DFT results

Compound	Case	Functional	Remark	Result
clean Si0.5Ge0.5(001)-2×1, strained to the lattice of Si (−2.0%)	reaction SiH3CH3(g) → SiH2CH3* + H* (dissociative adsorption; SiH2CH3 goes to the Si atom and H to the Ge atom) at the two atoms of one dimer (bare Si and bare Ge), 2.36 nm² cell	HSE06-D3(BJ)//r2SCAN+rVV10	r2SCAN+rVV10 missed its lab check on barriers; one random arrangement of the alloy	activation energy with respect to the adsorbed reactant 0.59 eV; transition-state energy relative to the separated reactants -0.04 eV; activation energy for the back reaction 2.00 eV; overall barrier height, largest energy difference between any state and a later, higher one 0.59 eV
(OH + H)/Si(100)-(2×1) at one pair per dimer with all OH along the same edge of the row	reaction O-H* + AlMe3 → O-AlMe2* + CH4 (first ligand exchange), slab area 1.18 nm² per cell	rev-vdW-DF2//r2SCAN+rVV10	r2SCAN+rVV10 missed its lab check on barriers	ΔE‡ relative to the adsorbed reactants 0.63 eV; transition-state energy relative to the separated reactants -0.58 eV; reverse activation barrier E_a,r with respect to the adsorbed products 1.89 eV
α-cristobalite SiO2(101) with 4.9 single silanols per nm²	etch step (*O)3TiF + HCl(g) → (*O)2TiClF···*OH (HCl adding across the Ti-O back bond; Ti in place of the reacting Si atom), 1.63 nm² cell	HSE06-D3(BJ)//r2SCAN+rVV10 with a ωB97M-V cluster correction	r2SCAN+rVV10 missed its lab check on barriers	reaction barrier measured from the adsorbed initial state 0.73 eV; transition-state energy relative to the separated reactants 0.25 eV; energy barrier for the reverse reaction 0.57 eV
non-crystalline Si3N4 with 4.3 surface NH2 and 4.3 surface NH per square nanometer	reaction N-H* + Si(nPr)Cl3 → N-Si(nPr)Cl2* + HCl (Si(nPr)Cl3 = trichloro(propyl)silane), simulation cell cross-section 1.16 nm²	r2SCAN+rVV10	this method missed its lab check on barriers; its edge-sharing tetrahedra may be unusually reactive; one patch of a glass that a learned potential made; the slab has a lower form	energy barrier with respect to the adsorbed state 0.53 eV; transition-state energy relative to the separated reactants -0.15 eV
amorphous HfO2 film surface with an areal OH density of 6.7/nm²	reaction BuPO3H2 → O2P(OH)Bu* + H* (by O-H scission; BuPO3H2 = butylphosphonic acid), simulation cell cross-section 1.19 nm²	r2SCAN+rVV10	this method missed its lab check on barriers; a lower path may exist; one patch of a glass that a learned potential made	energy barrier with respect to the adsorbed state 0.00 eV; transition-state energy relative to the separated reactants -2.20 eV